crystal, space group, system, theory, result
wurtzite BeO, "P63mc, no. 186", "H incorporated on the O sublattice, q = -1, H displaced from the lattice site on relaxation, similar to a vacancy–interstitial complex", HSE, interatomic distance between H and the 3rd through 4th nearest of the oxygen atoms neighboring it or its unrelaxed position 2.02 angstrom; H–O stretching force constant for the 3rd to 4th nearest O among the neighbors of H and of its initial site 5.5 eV/Å²; 5th shortest H···O contact distance among O atoms adjacent to H or to its initial position 2.12 angstrom; H–O bond-stretching force constant (5th closest O atom among the neighbours of H and of its original site) 3.5 eV/Å²; 4th shortest H···Be contact distance among Be atoms adjacent to H or to its initial position 2.91 angstrom; H–Be bond-stretching force constant (4th closest Be atom among the neighbours of H and of its original site) 0.1 eV/Å²
alpha-Al2O3, "R-3c, no. 167", "H incorporated on the O sublattice, q = -1, H displaced from the lattice site on relaxation, similar to a vacancy–interstitial complex", r²SCAN, interatomic distance between H and the 3rd through 4th nearest of the oxygen atoms neighboring it or its unrelaxed position 2.18 angstrom; H–O stretching force constant for the 3rd to 4th nearest O among the neighbors of H and of its initial site 3.8 eV/Å²; 5th shortest H···O contact distance among O atoms adjacent to H or to its initial position 2.26 angstrom; H–O bond-stretching force constant (5th closest O atom among the neighbours of H and of its original site) 3.3 eV/Å²; H–Al distance for the 3rd nearest Al atom among the neighbors of H and of its initial site 2.53 angstrom; H–Al stretching force constant for the 3rd nearest Al among the neighbors of H and of its initial site -0.1 eV/Å²